{"formula": "NaTlFeBr5", "sg": "C2/c, monoclinic", "xc": "r2SCAN+U+rVV10", "m*_DOS (electrons) [m_e]": 11, "effective density of states in the conduction band at 300 K [cm^-3]": 9.6e+20, "E(next same-spin CB) − E(lowest CB) [eV]": 0.01, "effective hole mass [m_e]": 13, "mdh* [m_e]": 10, "effective density of states in the valence band at 300 K [cm^-3]": 8.3e+20}
{"formula": "Ag2SbS3", "sg": "Immm", "xc": "r2SCAN meta-GGA", "formation energy [eV atom⁻¹]": -0.17}
{"formula": "HfPd5Pt6", "sg": "P2/m, monoclinic", "xc": "r2SCAN meta-GGA", "total DOS at the Fermi energy calculated with SOC [per eV per atom]": 1.13}
{"formula": "magnesium telluride", "sg": "Cmcm, orthorhombic", "xc": "r2SCAN+rVV10 shifted to the HSE06 gap", "direct absorption onset at α = 1 μm⁻¹ [eV]": 3.49, "computed E_onset − Eg [eV]": 0.30, "direct absorption onset at α = 10 μm⁻¹ [eV]": 4.14, "α at 589 nm (direct transitions only) [per μm]": 0.00, "limiting efficiency of a 0.5-micrometre-thick solar cell based on the direct absorption spectrum [%]": 1.2}
{"formula": "Ac2MoSbO8", "sg": "P-1, triclinic", "xc": "r2SCAN+U shifted to the HSE06 gap", "refractive index n at 23° from [100] (λ = 589 nm)": 2.02, "n(589 nm) at 7° from c": 2.19, "principal refractive index at 589 nm (44° from b)": 2.29}
{"formula": "Sr4Pt4Si", "sg": "P42/n", "xc": "r2SCAN meta-GGA", "formation energy [eV atom⁻¹]": -0.90}
{"formula": "Ba2Ag3ZnIn4", "sg": "P-4m2", "xc": "r2SCAN meta-GGA", "unsigned quadrupole coupling constant (QCC) of Zn [MHz]": 1.96, "maximum zinc nuclear quadrupole resonance (NQR) frequency [MHz]": 0.589}
{"formula": "BaHf2N3", "sg": "Immm, orthorhombic", "xc": "r2SCAN meta-GGA", "wavelength at the reflectance minimum [nm]": 510, "dip reflectivity R_dip [%]": 17}